Simulation summary

## monoclinic sodium silver chloride (Na₂Ag₃Cl₅) in C2/m
GGA-PBEsol results
volume: 20.8 Å³/atom